Relaxed structures from a DFT study of these cases:
- an O vacancy with added 2 H near the interface of amorphous La2O3 on amorphous SiO2
- an O vacancy near the interface of amorphous La2O3 on amorphous SiO2

They can include metastable forms and reference structures, such as a clean host or a free molecule. Learned potentials proposed many of the starting structures, and made any amorphous part.

A periodic cell (H2La36O123Si35, charge +4), relaxed in r2SCAN:
196
Lattice="11 0 0 0 11 0 0 0 26.0342" pbc="T T T"
O 0.783 8.154 0.249
O 5.736 8.289 0.171
O 4.694 5.914 0.275
La 1.21 0.925 0.36
O 7.299 0.034 0.49
La 8.528 3.052 0.65
O 2.677 3.376 0.742
La 10.333 6.249 0.683
O 9.852 0.542 0.797
O 0.043 3.577 0.809
O 2.839 10.475 1.059
La 2.706 7.193 1.33
O 5.992 3.305 1.442
O 8.591 5.086 2.123
La 7.151 9.166 2.214
O 5.24 10.731 2.369
O 0.808 6.162 2.502
La 6.131 5.378 2.648
O 8.518 2.231 2.809
O 1.225 1.259 2.884
O 9.392 8.712 2.962
La 2.208 4.019 3.103
O 3.817 5.737 3.136
La 9.961 0.223 3.265
O 2.459 8.415 3.296
La 6.352 1.554 3.399
La 2.939 10.687 3.396
O 6.229 7.64 3.742
La 0.168 7.747 4.145
La 9.23 4.05 4.172
O 7.752 10.639 4.154
O 6.745 3.982 4.451
O 3.33 2.711 4.731
O 0.655 4.177 4.936
O 0.5 10.189 4.889
O 9.945 1.919 5.036
La 3.957 7.495 4.974
La 1.162 1.919 5.575
La 7.608 8.486 5.584
O 6.025 1.302 5.801
O 3.389 10.073 5.763
O 9.201 6.893 5.982
O 1.62 7.552 6.136
La 5.154 3.542 6.189
La 8.336 1.115 6.474
O 3.927 5.619 6.455
O 5.5 8.219 6.704
La 1.386 9.722 6.942
La 1.604 5.312 6.992
La 5.067 10.571 7.31
O 7.659 10.128 7.429
O 1.499 2.891 7.644
O 8.478 3.141 7.714
O 10.494 0.444 7.835
O 6.404 5.017 8.184
La 8.692 5.913 8.195
O 5.063 2.194 8.343
La 4.863 6.679 8.518
O 2.882 10.816 8.532
O 10.909 5.244 8.648
La 10.38 2.755 9.028
O 2.819 5.72 9.14
La 2.967 2.069 9.259
La 9.248 9.992 9.274
La 6.856 3.167 9.527
O 8.142 7.761 9.563
O 4.851 8.805 9.878
O 8.586 1.38 10.108
O 8.755 4.444 10.291
O 0.341 8.94 10.428
La 1.16 5.639 10.623
La 2.75 9.616 10.646
O 1.214 3.206 10.692
O 2.956 0.885 11.323
La 6.687 8.335 11.283
O 6.126 6.002 11.399
O 8.607 9.931 11.584
H 4.577 0.878 11.707
O 2.886 7.225 11.819
O 5.517 1.138 11.966
La 8.385 1.13 12.309
La 8.316 5.18 12.309
H 2.489 7.758 12.537
La 10.469 8.808 12.525
O 6.8 3.202 12.649
La 1.806 2.362 12.679
O 4.126 3.338 12.714
O 10.71 6.246 12.698
La 4.447 5.773 12.917
O 10.812 0.635 12.955
Si 5.425 2.441 13.02
O 1.917 9.464 13.011
O 9.528 3.189 13.14
O 1.813 4.79 13.149
O 8.357 7.63 13.167
Si 0.611 5.578 13.888
O 5.885 7.557 13.854
O 3.946 10.749 14.31
Si 2.481 10.007 14.41
Si 7.371 7.556 14.466
O 6.854 10.844 14.542
Si 10.802 0.523 14.566
O 5.335 1.856 14.569
Si 9.756 3.355 14.725
O 1.14 6.814 14.833
O 9.538 10.467 14.806
O 10.772 4.609 14.907
O 1.302 0.027 15.02
Si 5.311 0.296 15.053
O 7.752 6.12 15.172
O 10.441 1.956 15.253
O 3.67 6.228 15.324
O 2.75 8.774 15.405
O 8.34 3.658 15.494
Si 8.059 10.267 15.535
O 7.77 8.687 15.596
Si 2.406 7.247 15.728
O 5.767 4.653 15.9
Si 7.4 4.853 16.113
Si 4.402 5.299 16.507
O 5.271 10.813 16.603
O 8.114 0.125 16.888
O 3.273 4.205 16.859
O 2.292 7.158 17.33
O 1.02 2.973 17.695
O 7.71 5.043 17.692
O 4.72 6.307 17.727
O 7.683 2.522 18.08
Si 2.44 3.614 18.124
O 4.137 8.898 18.078
Si 5.207 10.101 18.091
Si 8.443 1.095 18.152
O 10.042 1.329 18.203
Si 3.614 7.396 18.278
O 6.616 9.455 18.626
O 3.393 2.457 18.696
Si 10.851 2.622 18.769
Si 8.187 3.916 18.771
O 9.802 3.854 18.887
O 4.77 0.257 19.125
O 2.045 4.774 19.187
O 7.927 0.466 19.54
Si 3.732 1.301 19.763
O 3.242 7.03 19.788
Si 7.529 9.945 19.893
O 2.401 0.502 20.221
O 0.496 2.304 20.225
O 8.958 9.213 20.192
O 7.575 4.126 20.255
Si 2.63 5.657 20.409
Si 1.09 1.022 21.035
O 4.398 2.083 21.026
O 3.822 4.758 21.007
O 0.325 8.329 21.111
O 10.931 10.906 21.076
Si 10.193 9.477 21.241
O 6.56 9.88 21.191
O 1.562 6.087 21.555
Si 4.39 3.498 21.803
Si 7.433 3.933 21.855
Si 1.336 7.597 22.14
O 2.847 8.237 22.219
O 5.867 3.885 22.285
O 8.069 2.534 22.407
O 1.637 1.482 22.495
O 8.059 5.194 22.653
O 9.542 9.438 22.721
Si 6.272 10.03 22.753
O 3.504 3.32 23.167
O 4.743 9.724 23.228
O 6.512 0.533 23.29
Si 3.797 8.42 23.491
O 7.147 8.955 23.586
Si 7.544 1.721 23.716
Si 2.437 2.181 23.702
O 0.785 7.804 23.655
O 4.728 7.168 23.915
Si 8.723 8.747 23.902
O 9.012 7.178 24.129
Si 8.238 5.739 24.161
O 8.791 1.02 24.516
O 1.317 2.984 24.604
O 0.811 10.357 24.743
O 3.314 1.324 24.766
O 6.827 2.681 24.788
O 2.927 8.743 24.846
O 6.805 6.012 24.921
Si 1.214 8.839 24.885
O 9.1 4.825 25.139
Si 5.521 6.934 25.338
O 9.032 9.436 25.34
La 4.819 3.63 25.562
O 1.474 5.53 25.773
Si 8.746 10.979 25.798
Si 1.359 3.953 25.96
La 4.737 10.61 25.981

A periodic cell (H2La36O123Si35, charge +4), relaxed in r2SCAN:
196
Lattice="11 0 0 0 11 0 0 0 26.0342" pbc="T T T"
O 4.701 5.896 0.236
O 5.708 8.293 0.168
O 0.802 8.182 0.275
La 1.219 0.978 0.35
O 7.32 0.017 0.486
La 8.556 3.064 0.686
O 2.676 3.452 0.688
La 10.311 6.291 0.69
O 9.863 0.569 0.781
O 0.052 3.587 0.795
O 2.861 10.56 1.047
La 2.734 7.123 1.271
O 5.977 3.279 1.421
O 8.595 5.083 2.164
La 7.158 9.145 2.21
O 0.849 6.13 2.444
O 5.255 10.703 2.354
La 6.117 5.332 2.635
O 1.231 1.306 2.849
O 8.504 2.224 2.819
O 9.424 8.666 2.855
La 2.179 3.954 3.067
O 3.805 5.694 3.103
La 9.958 0.239 3.224
O 2.491 8.398 3.221
La 6.358 1.535 3.38
La 2.956 10.691 3.377
O 6.221 7.595 3.722
La 0.254 7.774 3.993
O 7.795 10.583 4.132
La 9.181 4.108 4.278
O 6.665 3.94 4.447
O 3.325 2.602 4.68
O 0.58 10.203 4.783
O 0.641 4.145 4.904
La 3.953 7.427 4.926
O 9.926 1.897 5.032
La 1.137 1.876 5.542
La 7.604 8.303 5.568
O 3.448 9.933 5.72
O 6.059 1.248 5.767
O 8.986 6.474 5.888
O 1.54 7.498 6.032
La 5.097 3.435 6.172
La 8.329 0.994 6.411
O 3.86 5.543 6.433
O 5.537 8.062 6.663
La 1.521 5.294 6.948
La 1.411 9.673 6.863
La 5.072 10.437 7.334
O 7.726 9.982 7.378
O 1.499 2.868 7.603
O 10.592 0.311 7.742
O 8.498 3.069 7.655
O 6.248 4.801 8.226
La 8.555 5.681 8.161
O 5.038 1.931 8.299
La 4.813 6.582 8.465
O 2.861 10.726 8.452
O 10.807 5.148 8.636
La 10.407 2.674 8.969
O 2.688 5.885 9.06
La 2.939 1.965 9.219
La 9.344 9.873 9.185
La 6.844 2.862 9.468
O 8.113 7.644 9.478
O 4.886 8.868 9.678
O 8.693 1.182 9.963
O 8.567 4.274 10.335
O 0.354 8.774 10.425
O 1.171 3.234 10.638
La 1.079 5.665 10.568
La 2.734 9.552 10.579
La 6.691 8.357 11.08
O 2.681 0.786 11.172
O 6.023 6.196 11.436
O 8.696 9.803 11.512
O 2.906 7.22 11.779
O 6.341 1.916 11.939
La 8.49 1.009 12.215
La 8.153 5.189 12.305
H 2.506 7.726 12.51
La 10.499 8.745 12.517
La 1.823 2.302 12.59
O 4.062 3.195 12.551
O 10.659 6.249 12.689
La 4.365 5.592 12.886
O 10.867 0.644 12.962
O 1.904 9.458 12.986
Si 5.532 2.725 13.093
O 1.8 4.796 13.103
O 9.194 3.139 13.233
O 8.197 7.638 13.228
O 6.277 4.14 13.38
Si 0.586 5.556 13.846
O 5.841 7.712 14.231
O 3.957 10.75 14.265
Si 2.49 9.998 14.372
O 5.349 1.871 14.514
O 6.848 10.82 14.535
Si 10.83 0.537 14.57
Si 7.459 7.595 14.647
Si 9.668 3.338 14.757
O 10.723 4.574 14.813
O 1.137 6.777 14.817
O 9.536 10.513 14.8
H 5.217 7.989 14.913
Si 5.311 0.331 15.013
O 1.309 10.98 15.04
O 10.461 1.973 15.238
O 3.704 6.224 15.334
O 7.75 6.163 15.333
O 2.842 8.722 15.306
Si 8.073 10.345 15.554
O 8.37 3.678 15.685
Si 2.405 7.226 15.697
O 7.86 8.752 15.72
O 5.778 4.645 16.118
Si 7.403 4.867 16.248
Si 4.398 5.327 16.584
O 5.249 10.834 16.567
O 8.086 0.241 16.877
O 3.221 4.28 16.907
O 2.258 7.218 17.298
O 0.959 3.057 17.724
O 7.738 5.117 17.814
O 4.679 6.404 17.754
O 4.086 8.979 18.077
Si 5.191 10.158 18.076
Si 8.416 1.159 18.183
O 10.015 1.385 18.225
O 7.649 2.58 18.166
Si 2.392 3.66 18.159
Si 3.554 7.478 18.282
O 6.593 9.489 18.605
O 3.337 2.474 18.679
Si 10.827 2.66 18.821
Si 8.167 3.962 18.87
O 9.776 3.875 19.031
O 4.791 0.333 19.099
O 2.029 4.8 19.249
O 7.913 0.476 19.548
Si 3.733 1.349 19.756
O 3.162 7.106 19.784
Si 7.516 9.952 19.883
O 2.436 0.507 20.235
O 0.523 2.3 20.24
O 8.949 9.22 20.17
O 7.497 4.166 20.322
Si 2.633 5.711 20.438
Si 1.108 1.008 21.037
O 4.4 2.167 20.994
O 3.882 4.857 20.999
O 10.95 10.891 21.041
O 0.306 8.313 21.118
Si 10.186 9.477 21.223
O 6.553 9.868 21.184
O 1.581 6.105 21.609
Si 4.379 3.566 21.802
Si 7.403 3.949 21.915
Si 1.326 7.621 22.168
O 2.832 8.277 22.23
O 8.061 2.547 22.419
O 5.841 3.898 22.379
O 1.636 1.455 22.504
O 8.059 5.206 22.681
O 9.532 9.464 22.701
Si 6.277 10.035 22.751
O 3.434 3.383 23.119
O 4.749 9.737 23.229
O 6.514 0.542 23.274
Si 3.795 8.441 23.496
O 7.156 8.971 23.594
Si 7.558 1.712 23.723
Si 2.425 2.21 23.683
O 0.775 7.846 23.676
O 4.725 7.181 23.901
Si 8.737 8.763 23.894
O 9.037 7.196 24.111
Si 8.254 5.765 24.177
O 8.808 0.992 24.49
O 1.288 2.994 24.579
O 3.343 1.392 24.744
O 6.861 2.664 24.812
O 0.825 10.387 24.756
O 6.826 6.055 24.925
O 2.935 8.759 24.858
Si 1.221 8.87 24.91
O 9.105 4.856 25.166
Si 5.521 6.945 25.323
O 9.063 9.436 25.335
La 4.834 3.611 25.521
O 1.415 5.567 25.698
Si 8.764 10.978 25.79
Si 1.337 3.992 25.915
La 4.756 10.626 25.982

A periodic cell (H2La36O123Si35, charge +4), relaxed in r2SCAN:
196
Lattice="11 0 0 0 11 0 0 0 26.0342" pbc="T T T"
O 5.704 8.275 0.197
O 4.67 5.885 0.263
O 0.807 8.194 0.291
La 1.21 0.955 0.371
O 7.309 10.982 0.559
La 8.573 3.067 0.686
O 2.639 3.472 0.732
O 9.866 0.522 0.803
La 10.21 6.434 0.818
O 0.03 3.45 0.855
O 2.85 10.529 1.077
La 2.664 7.064 1.346
O 5.901 3.225 1.471
O 8.535 5.043 2.192
La 7.137 9.049 2.255
O 5.23 10.621 2.391
O 0.752 6.111 2.54
La 6.064 5.295 2.67
O 9.455 8.476 2.71
O 8.493 2.165 2.81
O 1.224 1.219 2.929
La 2.131 3.904 3.116
La 9.941 0.141 3.223
O 3.751 5.635 3.165
La 6.348 1.481 3.337
O 2.438 8.328 3.306
La 2.941 10.577 3.412
O 6.178 7.547 3.797
La 0.156 7.683 4.159
O 7.815 10.446 4.152
La 9.153 4.01 4.251
O 6.665 3.909 4.449
O 3.244 2.656 4.803
O 0.568 4.068 4.939
O 0.493 10.09 4.856
O 9.88 1.798 5.014
La 3.912 7.382 5.038
La 1.074 1.728 5.542
O 6.044 1.243 5.697
La 7.502 8.282 5.684
O 3.386 9.908 5.811
O 9.061 6.601 5.942
La 5.096 3.398 6.162
O 1.56 7.412 6.199
La 8.262 0.955 6.41
O 3.856 5.51 6.496
O 5.462 7.997 6.799
La 1.552 5.085 6.907
La 1.393 9.62 6.968
O 7.643 9.985 7.457
La 5.014 10.364 7.49
O 1.386 2.699 7.612
O 8.476 3.037 7.649
O 10.528 0.29 7.73
La 8.639 5.7 8.178
O 5.043 1.932 8.295
O 6.31 4.858 8.26
O 10.902 5.112 8.631
La 4.714 6.385 8.646
O 2.823 10.696 8.584
La 10.355 2.62 8.987
O 2.938 4.774 9.091
La 2.953 2.182 9.204
La 9.357 9.891 9.184
La 6.84 2.886 9.47
O 8.277 7.642 9.494
O 4.989 8.961 9.682
O 8.635 1.181 9.986
O 8.614 4.242 10.312
O 0.432 8.843 10.381
La 1.28 5.527 10.524
La 2.827 9.394 10.614
O 1.133 3.032 10.756
La 6.791 8.366 11.025
O 3.117 6.946 11.059
O 6.116 6.204 11.296
O 3.171 0.858 11.36
O 8.759 9.825 11.536
H 4.087 0.997 11.646
O 6.268 1.933 11.992
La 8.465 1.016 12.239
La 8.201 5.212 12.265
La 10.585 8.745 12.463
O 4.043 3.28 12.623
O 10.692 6.257 12.602
La 1.837 2.405 12.739
La 4.342 5.748 12.688
O 10.9 0.7 12.944
O 1.976 9.542 12.923
O 1.827 4.851 13.046
Si 5.53 2.829 13.143
O 9.162 3.144 13.244
O 8.24 7.633 13.211
O 6.287 4.243 13.338
Si 0.599 5.607 13.784
O 5.865 7.755 14.148
Si 2.528 10.042 14.335
O 3.975 10.841 14.279
Si 10.845 0.567 14.549
O 6.856 10.909 14.539
O 5.359 1.972 14.57
Si 7.474 7.624 14.615
Si 9.681 3.369 14.748
O 10.761 4.592 14.738
O 1.15 6.826 14.75
H 5.226 8.021 14.822
O 9.535 10.572 14.777
Si 5.325 0.42 15.04
O 1.321 10.992 15.015
O 10.508 2.016 15.218
O 2.893 8.743 15.232
O 3.714 6.232 15.264
O 7.743 6.22 15.359
Si 8.078 10.395 15.543
Si 2.434 7.253 15.631
O 8.416 3.742 15.703
O 7.851 8.804 15.673
O 5.797 4.653 16.107
Si 7.413 4.911 16.26
Si 4.404 5.341 16.522
O 5.267 10.899 16.585
O 8.105 0.267 16.881
O 3.227 4.294 16.863
O 2.27 7.256 17.231
O 0.967 3.085 17.711
O 4.676 6.426 17.692
O 7.728 5.149 17.833
O 4.099 9.002 18.038
Si 2.409 3.68 18.127
Si 5.193 10.192 18.083
Si 8.428 1.19 18.186
O 10.026 1.419 18.225
O 7.659 2.611 18.165
Si 3.559 7.5 18.231
O 3.344 2.485 18.648
O 6.592 9.526 18.621
Si 10.836 2.699 18.816
Si 8.174 3.99 18.881
O 9.786 3.916 19.014
O 4.772 0.345 19.121
O 2.061 4.821 19.219
O 7.921 0.512 19.55
O 3.167 7.129 19.735
Si 3.717 1.378 19.755
Si 7.514 9.994 19.899
O 2.415 0.547 20.241
O 0.521 2.347 20.242
O 8.943 9.256 20.195
O 7.529 4.169 20.349
Si 2.636 5.744 20.412
Si 1.093 1.054 21.049
O 4.371 2.21 20.989
O 3.871 4.901 21.02
O 0.313 8.368 21.13
O 10.929 10.942 21.06
Si 10.182 9.52 21.245
O 6.55 9.93 21.2
O 1.559 6.136 21.56
Si 4.363 3.599 21.814
Si 7.403 3.939 21.941
Si 1.324 7.637 22.164
O 2.844 8.259 22.234
O 8.036 2.523 22.445
O 5.834 3.91 22.377
O 1.617 1.499 22.518
O 8.07 5.168 22.74
O 9.534 9.49 22.725
Si 6.261 10.053 22.769
O 3.425 3.405 23.138
O 4.738 9.729 23.239
O 6.471 0.551 23.334
Si 3.797 8.425 23.507
O 7.148 8.983 23.591
Si 2.401 2.244 23.709
O 0.784 7.842 23.68
Si 7.529 1.715 23.764
O 4.728 7.168 23.921
Si 8.726 8.769 23.897
O 9.022 7.202 24.097
Si 8.259 5.767 24.222
O 8.767 0.985 24.546
O 1.268 3.028 24.607
O 3.314 1.417 24.772
O 6.852 2.692 24.842
O 0.836 10.382 24.761
O 2.94 8.748 24.869
Si 1.229 8.862 24.919
O 6.824 6.052 24.968
O 9.122 4.906 25.245
Si 5.504 6.926 25.354
O 9.04 9.42 25.351
La 4.79 3.586 25.562
O 1.291 5.564 25.821
Si 8.74 10.952 25.834
Si 1.269 3.983 25.979
La 4.743 10.584 26.015

A periodic cell (La36O123Si35, charge +2), relaxed in HSE06:
194
Lattice="11 0 0 0 11 0 0 0 26.0342" pbc="T T T"
La 4.727 10.525 0.074
O 4.642 5.838 0.191
O 5.647 8.24 0.21
O 0.851 8.148 0.297
La 1.194 0.943 0.392
O 7.29 10.921 0.573
La 8.549 3.079 0.698
O 9.855 0.452 0.832
O 10.975 3.345 0.799
O 2.58 3.423 0.784
La 10.178 6.461 0.908
O 2.826 10.552 1.115
La 2.649 6.941 1.392
O 5.89 3.188 1.512
O 8.53 4.964 2.213
La 7.16 8.971 2.284
O 5.215 10.583 2.42
O 0.741 6.052 2.59
O 9.446 8.226 2.58
La 6.08 5.246 2.746
O 8.516 2.13 2.81
O 1.211 1.211 2.951
O 3.76 5.553 3.143
La 2.155 3.823 3.209
La 9.972 0.159 3.254
O 2.456 8.252 3.302
La 6.382 1.397 3.382
La 2.886 10.506 3.451
O 6.194 7.499 3.817
O 7.854 10.336 4.078
La 0.172 7.645 4.187
La 9.158 3.908 4.258
O 6.703 3.914 4.479
O 0.549 10.014 4.777
O 3.23 2.606 4.886
O 9.871 1.728 5.027
O 0.565 3.988 4.978
La 3.923 7.347 5.087
La 1.062 1.707 5.647
O 6.183 1.278 5.662
La 7.484 8.298 5.745
O 3.414 9.839 5.795
O 9.09 6.744 6.037
La 5.145 3.383 6.226
O 1.58 7.347 6.168
O 3.885 5.459 6.446
La 8.331 0.959 6.553
O 5.453 7.969 6.856
La 1.608 5.05 6.968
La 1.413 9.559 6.967
O 7.605 9.98 7.475
O 10.57 0.071 7.602
La 5.03 10.283 7.581
O 1.337 2.671 7.679
O 8.543 3.032 7.661
O 6.346 4.823 8.219
La 8.676 5.763 8.247
O 5.093 1.919 8.287
O 2.84 10.639 8.528
O 10.944 5.169 8.664
La 4.763 6.347 8.758
O 2.978 4.827 9.025
La 10.389 2.755 9.12
La 9.377 9.841 9.232
La 2.976 2.097 9.264
La 6.868 2.899 9.472
O 8.317 7.665 9.535
O 5.041 9.059 9.751
O 8.705 1.188 9.957
O 8.676 4.25 10.285
O 0.416 8.897 10.396
La 1.399 5.542 10.582
O 1.173 3.146 10.735
La 2.821 9.548 10.673
O 3.212 6.962 11.036
O 6.146 6.127 11.1
La 6.759 8.346 11.15
O 2.856 0.853 11.187
O 8.721 9.822 11.555
O 6.435 2.087 11.935
La 8.508 1.027 12.214
La 8.2 5.205 12.247
O 4.133 3.36 12.414
La 10.569 8.694 12.474
La 2.008 2.292 12.64
O 10.811 6.238 12.563
La 4.447 5.878 12.73
O 10.888 0.825 12.947
Si 5.558 2.902 13.041
O 1.908 9.538 12.981
O 1.932 4.855 13.084
O 9.118 3.183 13.245
O 8.451 7.542 13.195
O 6.294 4.308 13.362
O 5.954 7.68 13.664
Si 0.678 5.585 13.775
O 3.889 10.876 14.302
O 5.267 2.001 14.435
Si 7.377 7.627 14.416
Si 2.45 10.071 14.38
O 6.813 0.018 14.501
Si 10.8 0.644 14.536
Si 9.661 3.418 14.732
O 10.782 4.593 14.702
O 9.491 10.624 14.706
O 1.164 6.804 14.782
O 1.26 0.063 15.026
Si 5.268 0.471 14.985
O 10.405 2.047 15.26
O 3.724 6.3 15.301
O 2.747 8.82 15.342
O 7.619 6.311 15.353
O 7.743 8.844 15.477
Si 8.028 10.417 15.456
O 8.416 3.853 15.684
Si 2.425 7.286 15.661
O 5.776 4.665 16.142
Si 7.384 4.993 16.236
Si 4.403 5.396 16.532
O 5.242 10.965 16.552
O 8.109 0.244 16.836
O 3.223 4.347 16.876
O 2.274 7.252 17.27
O 0.981 3.098 17.716
O 4.685 6.444 17.732
O 7.722 5.175 17.825
O 4.095 9.029 18.043
Si 5.179 10.226 18.031
Si 8.436 1.19 18.12
O 7.681 2.62 18.114
Si 2.414 3.716 18.123
O 10.033 1.422 18.197
Si 3.569 7.522 18.241
O 3.349 2.52 18.637
O 6.579 9.563 18.587
Si 10.836 2.701 18.792
Si 8.183 3.998 18.837
O 9.795 3.924 18.97
O 4.76 0.369 19.088
O 2.062 4.834 19.238
O 7.929 0.531 19.496
Si 3.718 1.404 19.729
O 3.184 7.146 19.752
Si 7.509 10.023 19.856
O 2.413 0.583 20.223
O 0.495 2.35 20.233
O 8.94 9.286 20.167
O 7.58 4.143 20.332
Si 2.641 5.765 20.419
Si 1.095 1.074 21.04
O 4.371 2.225 20.966
O 10.947 10.946 21.05
O 3.853 4.909 21.05
O 0.293 8.375 21.131
Si 10.174 9.538 21.224
O 6.558 9.963 21.166
O 1.559 6.164 21.561
Si 4.374 3.601 21.81
Si 7.431 3.937 21.925
Si 1.318 7.663 22.164
O 2.826 8.304 22.22
O 5.858 3.915 22.319
O 1.625 1.514 22.509
O 8.052 2.533 22.474
O 8.085 5.161 22.738
O 9.519 9.523 22.696
Si 6.263 10.075 22.734
O 3.469 3.374 23.148
O 4.739 9.754 23.188
O 6.49 0.562 23.305
Si 3.789 8.469 23.485
O 7.141 8.993 23.544
Si 2.415 2.238 23.716
O 0.797 7.854 23.682
Si 7.515 1.729 23.784
O 4.7 7.201 23.897
Si 8.715 8.78 23.859
O 9.022 7.217 24.022
Si 8.252 5.795 24.212
O 8.736 1.01 24.602
O 1.29 3.038 24.599
O 3.299 1.407 24.791
O 6.809 2.696 24.846
O 2.948 8.8 24.847
O 0.815 10.363 24.803
O 6.815 6.117 24.917
Si 1.242 8.854 24.943
O 9.074 4.958 25.282
Si 5.467 6.918 25.326
O 9.021 9.421 25.311
La 4.745 3.521 25.655
O 1.249 5.52 25.882
Si 8.719 10.93 25.856
Si 1.231 3.942 26.004

A periodic cell (La36O124Si35), relaxed in r2SCAN:
195
Lattice="11 0 0 0 11 0 0 0 26.0342" pbc="T T T"
Si 1.278 3.949 0.06
O 4.57 5.82 0.1
La 4.749 10.515 0.063
O 5.666 8.181 0.242
O 0.818 8.225 0.331
La 1.214 0.933 0.464
O 7.284 10.938 0.549
O 9.841 0.515 0.822
La 8.6 3.06 0.776
O 10.999 3.331 0.833
O 2.618 3.403 0.87
La 10.216 6.487 0.969
O 2.865 10.491 1.107
La 2.687 7.063 1.391
O 5.956 3.26 1.526
O 8.627 5.001 2.254
La 7.149 9.059 2.354
O 5.253 10.6 2.413
O 0.758 6.158 2.638
O 9.469 8.383 2.597
La 6.216 5.364 2.706
O 1.141 1.044 2.906
O 8.466 2.134 2.882
O 3.901 5.731 2.937
La 9.941 0.087 3.253
O 2.533 8.319 3.349
La 6.192 1.549 3.433
La 2.504 3.88 3.394
La 2.96 10.623 3.493
O 6.228 7.54 3.848
O 3.817 2.189 4.222
La 9.224 3.885 4.327
La 0.123 7.69 4.262
O 7.843 10.269 4.266
O 6.754 4.073 4.489
O 0.485 10.018 4.892
O 9.925 1.679 5.005
O 0.675 3.827 4.952
La 3.89 7.292 5.001
O 3.497 4.953 5.591
O 6.296 1.427 5.728
La 1.007 1.587 5.735
La 7.471 8.268 5.801
O 3.4 9.941 5.836
O 9.277 6.764 5.913
La 5.216 3.479 6.214
O 1.679 7.38 6.165
La 8.389 0.905 6.522
O 5.38 7.874 6.825
La 1.502 5.096 6.897
La 1.452 9.549 7.055
O 8.729 3.124 7.491
O 7.586 9.966 7.47
O 10.654 0.239 7.57
La 5.007 10.35 7.579
O 1.437 2.725 7.664
O 6.308 4.871 8.058
O 5.073 1.906 8.23
La 8.684 5.814 8.2
O 2.841 10.743 8.535
O 10.911 5.228 8.66
O 2.948 5.205 8.77
La 4.851 6.561 8.977
La 10.455 2.761 9.134
La 6.972 2.888 9.225
La 9.436 9.809 9.217
La 3.065 2.255 9.338
O 8.259 7.72 9.446
O 4.976 9.017 9.622
O 8.721 1.216 9.899
O 8.648 4.367 10.162
O 0.449 8.882 10.229
La 1.351 5.702 10.498
O 1.216 3.343 10.668
La 2.734 9.625 10.663
O 3.167 7.123 10.993
O 6.058 6.341 11.091
O 2.789 0.919 11.199
La 6.673 8.636 11.241
O 8.748 9.845 11.437
O 6.62 2.635 11.55
O 4.096 3.677 11.483
La 7.997 5.216 12.124
La 8.376 1.02 12.212
O 5.968 10.796 12.261
Si 5.355 3.19 12.387
La 2.062 2.45 12.641
O 10.727 6.204 12.58
La 10.406 8.683 12.578
O 10.925 1.39 12.754
La 4.289 6.135 12.753
O 1.699 9.427 12.928
O 1.969 4.972 13.127
O 8.839 3.271 13.242
O 8.259 7.584 13.229
O 4.738 1.983 13.339
O 5.886 4.447 13.255
Si 5.198 0.414 13.517
O 5.753 7.771 13.697
Si 0.617 5.574 13.783
O 3.824 10.674 13.965
O 9.851 10.471 14.103
Si 10.8 0.743 14.241
Si 2.332 10.097 14.233
Si 7.182 7.752 14.442
O 10.785 4.457 14.63
O 1.367 0.359 14.722
O 6.323 0.451 14.717
Si 9.525 3.406 14.681
O 1.028 6.79 14.848
O 10.141 1.962 15.172
O 7.406 9.098 15.348
O 3.599 6.385 15.394
O 2.513 8.92 15.351
O 7.449 6.503 15.488
O 8.361 4.011 15.679
Si 2.273 7.369 15.703
Si 6.818 10.483 15.915
O 5.695 4.741 16.18
Si 7.307 5.104 16.273
Si 4.29 5.421 16.571
O 7.918 0.283 16.8
O 5.512 10.212 16.845
O 3.142 4.319 16.911
O 2.119 7.324 17.319
O 0.993 2.902 17.704
O 4.507 6.403 17.846
O 7.671 5.191 17.874
Si 8.327 1.155 18.087
Si 2.388 3.587 18.142
O 9.935 1.344 18.168
O 7.616 2.611 18.152
Si 3.36 7.435 18.375
Si 5.2 9.905 18.389
O 3.937 8.921 18.479
O 3.408 2.447 18.654
Si 10.791 2.588 18.752
Si 8.178 3.982 18.831
O 9.8 3.868 18.888
O 6.54 9.226 19.041
O 4.818 0.268 19.183
O 1.93 4.628 19.31
O 7.859 0.442 19.455
Si 3.77 1.336 19.767
O 2.886 6.985 19.83
Si 7.564 9.985 20.045
O 0.419 2.242 20.217
O 2.437 0.56 20.266
O 8.998 9.266 20.293
O 7.651 4.131 20.359
Si 2.473 5.579 20.499
O 4.425 2.166 21.004
Si 1.111 1.047 21.077
O 3.77 4.807 21.062
O 0.285 8.27 21.215
O 0.025 10.866 21.169
Si 10.224 9.481 21.352
O 6.716 10.164 21.403
O 1.451 5.989 21.701
Si 4.388 3.55 21.839
Si 7.444 3.895 21.941
Si 1.292 7.53 22.248
O 5.863 3.959 22.299
O 2.812 8.152 22.256
O 1.632 1.571 22.521
O 7.967 2.433 22.453
O 8.137 5.069 22.796
O 9.528 9.493 22.803
Si 6.234 10.141 22.91
O 3.524 3.33 23.199
O 4.688 9.733 23.169
Si 3.792 8.411 23.496
O 6.318 0.618 23.565
O 7.118 9.071 23.732
Si 7.488 1.734 23.85
Si 2.43 2.228 23.77
O 0.771 7.796 23.753
O 4.792 7.204 23.862
O 8.961 7.196 24.033
Si 8.701 8.769 23.962
Si 8.27 5.736 24.265
O 8.727 0.936 24.55
O 1.345 3.066 24.657
O 0.861 10.379 24.749
O 3.303 1.36 24.821
O 6.907 2.799 24.885
O 2.95 8.72 24.863
O 6.82 6.029 24.965
Si 1.237 8.862 24.957
O 9.142 4.95 25.327
Si 5.481 6.881 25.325
O 9.071 9.388 25.409
La 4.761 3.526 25.703
O 1.29 5.529 25.947
Si 8.725 10.926 25.865
